DFT results

compound & case & theory & remark & result \\
\hline
model Ru native oxide: disordered RuO2 overlayer on Ru(0001), 3.8 OH per nm² & reaction HfCp2Cl2 → Hf(C5H5)Cl2* + C5H5* (with further changes of bonds; HfCp2Cl2 = dichlorobis(cyclopentadienyl)hafnium), 1.57 nm² cell & r²SCAN+rVV10 & this method missed its lab check on barriers; a lower path may exist; includes a rearrangement of the surface; one patch of a glass that a learned potential made; other bonds change too & barrier height measured from the adsorbed state 1.02 eV \\
β-Si3N4(0001) with 6.0 Cl and 6.0 NH per nm² & reaction Cl* + RuO4 → RuO4Cl* (bound by one of its O in the place of that Cl), 1.50 nm² cell & rev-vdW-DF2//r²SCAN+rVV10 & r2SCAN+rVV10 missed its lab check on barriers; a lower path may exist & barrier height measured from the adsorbed state 1.72 eV; transition-state energy relative to the separated reactants 1.50 eV \\
hydroxylated SiO2(101) in the α-cristobalite phase with 4.9 single (Q³) silanol sites per nm² & reaction O-H* + Mo(PhEt)2 → O-Mo(PhEt)(PhEt·H)* (Mo(PhEt)2 = bis(ethylbenzene)molybdenum), 1.63 nm² cell & HSE06-D3(BJ)//r²SCAN+rVV10 & r2SCAN+rVV10 missed its lab check on barriers; a lower path may exist & barrier height measured from the adsorbed state 1.64 eV; transition-state energy relative to the separated reactants 0.52 eV \\
bare W(110) & reaction Hf(NMe2)4 → Hf(NMe2)3* + NMe2* (Hf(NMe2)4 = tetrakis(dimethylamido)hafnium) at a full inhibitor layer of (3-aminopropyl)triethoxysilane (bound by APTES → SiC7H18NO2* + C2H5O*; 1.3 per nm²), 1.48 nm² cell & optB88-vdW//r²SCAN+rVV10 & not checked against measurements; an unconfirmed saddle; its electronic state is in doubt; the reference layer relaxed to a lower form & barrier height measured from the adsorbed state 2.92 eV \\
aminated monoclinic HfO2(001), with 3.8 bridging NH2 and 3.8 bridging OH per nm² & reaction N-H* + Ru(tmm)(CO)3 → N-Ru(CO)3(tmm·H)* (Ru(tmm)(CO)3 = tricarbonyl(trimethylenemethane)ruthenium), 1.06 nm² cell & HSE06-D3(BJ)//r²SCAN+rVV10 & r2SCAN+rVV10 missed its lab check on barriers; a lower, reacted state exists; the slab has a lower form & barrier height measured from the adsorbed state 1.64 eV \\
bare cobalt(0001) & reaction HfCpCl3 → HfCl3* + C5H5* (HfCpCl3 = trichloro(cyclopentadienyl)hafnium), 0.84 nm² cell & r²SCAN+rVV10 & this method missed its lab check on barriers; from a constrained structure, not a true saddle & barrier height measured from the adsorbed state 1.02 eV; transition-state energy relative to the separated reactants -1.16 eV \\
bare TiN(100) & reaction Ir(acac)3 → IrC5H7O2* + C5H7O2* + C5H7O2* (in which further bonds part too; Ir(acac)3 = tris(acetylacetonato)iridium), 1.78 nm² cell & optB88-vdW//r²SCAN+rVV10 & r2SCAN+rVV10 missed its lab check on barriers; a structure isn't fully relaxed; the adsorbed molecule has a nearly broken bond & barrier height measured from the adsorbed state 0.16 eV \\
Cu2O(100) with 5.6 bridging OH per nm² (a model of copper's native oxide), carrying the product of Mo(cht)(CO)3 → Mo(cht)(CO)2* + CO & reaction Mo(cht)(CO)2* + H2 → Mo(cht)(CO)(H2)* + CO, 1.43 nm² cell & HSE06-D3(BJ)//r²SCAN+rVV10 & not checked against measurements; an unconfirmed saddle; the adsorbed and transition states count from slightly different forms of the surface & barrier height measured from the adsorbed state 1.52 eV \\
bare molybdenum(110) & reaction 2 SiC4H11O3* → Si2C4H13O6* + C4H9* at a full inhibitor layer of butyltrihydroxysilane (bound by Si(nBu)(OH)3 → SiC4H11O3* + ½ H2; 5.2 per nm²), 1.54 nm² cell & r²SCAN+rVV10 & this method missed its lab check on layers' densities and losses; from a constrained structure, not a true saddle & activation energy 2.59 eV \\
bare copper(111) & reaction Ru(PhEt)(Et-chd) → Ru(Et-chd)* + PhEt* (Ru(PhEt)(Et-chd) = (1-ethyl-1,4-cyclohexadiene)(ethylbenzene)ruthenium), 1.48 nm² cell & RPBE//r²SCAN+rVV10 & r2SCAN+rVV10 missed its lab check on barriers; the saddle may be that of another motion & barrier height measured from the adsorbed state 1.30 eV; transition-state energy relative to the separated reactants 1.98 eV \\
amorphous MoO3 with 4.1 OH per nm² (a model of molybdenum's native oxide) & reaction O-H* + Ru(cymene)(chd) → O-Ru(chd)(cymene·H)* (Ru(cymene)(chd) = (1,3-cyclohexadiene)(p-cymene)ruthenium), 1.46 nm² cell & HSE06-D3(BJ)//r²SCAN+rVV10 & r2SCAN+rVV10 missed its lab check on barriers; a lower path may exist; a spin crossing wasn't calculated; a structure isn't fully relaxed; its electronic state is in doubt; one patch of a glass that a learned potential made & barrier height measured from the adsorbed state 1.85 eV; transition-state energy relative to the separated reactants 0.04 eV \\
bare ruthenium(0001) & reaction Si(NCO)4 → Si(NCO)3* + NCO*, 1.01 nm² cell & optB88-vdW//r²SCAN+rVV10 & r2SCAN+rVV10 missed its lab check on barriers; a lower path may exist & barrier height measured from the adsorbed state 1.05 eV; transition-state energy relative to the separated reactants -1.23 eV \\
bare TiSi2(001) in the C54 phase & reaction C6H9* + H2 → hexyne + H* at a full inhibitor layer of 3-hexyne (bound by hexyne → C6H9* + H*; 2.6 per nm²), 1.57 nm² cell & optB88-vdW//r²SCAN+rVV10 & r2SCAN+rVV10 missed its lab check on layers' densities and losses; the slab has a lower form & barrier height measured from the adsorbed state 0.62 eV; transition-state energy relative to the separated reactants 0.56 eV; maximum barrier from a local minimum on the reaction path 0.70 eV \\
a-Al2O3 slab with 7.2 surface OH per nm² & reaction MoCl5 → MoCl4* + Cl* at a full inhibitor layer of FC6H4NH2 (bound by FC6H4NH2 + OH* → C6H5NF* + H2O; 3.6 per nm²), 1.11 nm² cell & optB88-vdW//r²SCAN+rVV10 & not checked against measurements; an unconfirmed saddle; one patch of a glass that a learned potential made; the adsorbed precursor is ionized, so this holds only at about one per cell; the slab has a lower form & barrier height measured from the adsorbed state 1.32 eV \\
native oxide of Co metal (wurtzite CoO(0001) model, 5.7 bridging OH groups per nm²) & reaction C4H12NOSi* + H* → C4H13NOSi at a full inhibitor layer of bis(dimethylamino)dimethylsilane (bound by SiMe2(NMe2)2 + H* → SiC4H12N* + C2H7N; 2.8 per nm²), 1.40 nm² cell & optB88-vdW//r²SCAN+rVV10 & r2SCAN+rVV10 missed its lab check on layers' densities and losses; the saddle may be that of another motion; this method nearly closes the oxide's gap & activation energy 1.34 eV \\
bare cubic TaN(100), distorted & reaction SiMe2(NMe2)2 → C6H17N2Si* + H* (by C-H scission, with the H going to the surface's N; SiMe2(NMe2)2 = bis(dimethylamino)dimethylsilane), 1.54 nm² cell & rev-vdW-DF2//r²SCAN+rVV10 & r2SCAN+rVV10 missed its lab check on barriers; a structure isn't fully relaxed; its electronic state is in doubt; the ideal slab's distortion is peculiar to this cell & barrier height measured from the adsorbed state 0.84 eV; transition-state energy relative to the separated reactants -1.21 eV \\
fully OH-covered 4H-SiC(0001) with one OH on each top Si site & reaction O-H* + HfCp(NMe2)3 → O-Hf(NMe2)3* + CpH (HfCp(NMe2)3 = (cyclopentadienyl)tris(dimethylamido)hafnium), 0.98 nm² cell & rev-vdW-DF2//r²SCAN+rVV10 & r2SCAN+rVV10 missed its lab check on barriers; on the hexagonally stacked one of this polytype's two terraces; the saddle may be that of another motion & barrier height measured from the adsorbed state 1.88 eV; transition-state energy relative to the separated reactants 1.23 eV \\
Si(100)-(2×1), with one NH2 and one H on each dimer, and every NH2 on the same side of the row & reaction N-H* + HfCl4 → N-HfCl3* + HCl, 1.18 nm² cell & HSE06-D3(BJ)//r²SCAN+rVV10 & r2SCAN+rVV10 missed its lab check on barriers & barrier height measured from the adsorbed state 1.15 eV; transition-state energy relative to the separated reactants -0.86 eV \\
Si0.5Ge0.5(100), with OH on each dimer's Si and H on its Ge, on alternate sides of the row & reaction Ge-H* + MoO2Cl2 → Ge-MoO2Cl* + HCl, 1.22 nm² cell & HSE06-D3(BJ)//r²SCAN+rVV10 & r2SCAN+rVV10 missed its lab check on barriers; a lower path may exist; a lower, reacted state exists; one random arrangement of the alloy & barrier height measured from the adsorbed state 1.17 eV \\
GaN(0001) with every outermost Ga atom capped, 75% by OH and 25% by H2O & reaction MoF6 → MoF5* + F*, 1.05 nm² cell & ωB97M-V//r²SCAN+rVV10 & r2SCAN+rVV10 missed its lab check on barriers; includes a surface proton's move; other bonds change too; the polar slab has an unscreened field; the saddle may be that of another motion; the slab has a lower form & barrier height measured from the adsorbed state 1.26 eV \\
Ge(100)-(2×1):H with one H per dimer atom & reaction Ge-H* + MoOCl4 → Ge-(MoOCl4·H)*, 1.28 nm² cell & HSE06-D3(BJ)//r²SCAN+rVV10 & r2SCAN+rVV10 missed its lab check on barriers; a higher saddle may lie on the way; an electron probably moves on adsorption; its electronic state is in doubt & barrier height measured from the adsorbed state 1.11 eV \\
TiC(100) (clean surface) & reaction MoOCl4 → MoOCl3* + Cl*, 1.21 nm² cell & optB88-vdW//r²SCAN+rVV10 & r2SCAN+rVV10 missed its lab check on barriers & barrier height measured from the adsorbed state 0.61 eV; transition-state energy relative to the separated reactants -3.06 eV \\
hydroxylated monoclinic ZrO2 (-111) surface with a bridging OH density of 4.5 nm⁻² & reaction O-H* + Ru(EtCp)(dmpd) → O-Ru(EtCp)* + Hdmpd (Ru(EtCp)(dmpd) = (2,4-dimethylpentadienyl)(ethylcyclopentadienyl)ruthenium), 1.33 nm² cell & ωB97M-V//r²SCAN+rVV10 & r2SCAN+rVV10 missed its lab check on barriers & barrier height measured from the adsorbed state 1.62 eV; transition-state energy relative to the separated reactants 0.47 eV \\
amorphous WO3 with 4.1 OH/nm² (model of the native oxide on W) & reaction C5H13O3Si* + H2O → C5H14O3Si + OH* at a full inhibitor layer of trimethoxy(propyl)silane (bound by Si(nPr)(OMe)3 + H* → SiC5H13O2* + CH4O; 2.0 per nm²), 1.46 nm² cell & r²SCAN+rVV10 & this method missed its lab check on layers' densities and losses; a higher saddle may lie on the way; one patch of a glass that a learned potential made & barrier height measured from the adsorbed state 1.41 eV; transition-state energy relative to the separated reactants 1.04 eV \\